First-principles data

1. ordered LaI₀.₅Br₂.₅ (Cm): r2SCAN+D3(BJ) avg. distance from I to its 2 NNs 3.274 angstrom, avg. distance from Br to its 2 NNs 3.039 angstrom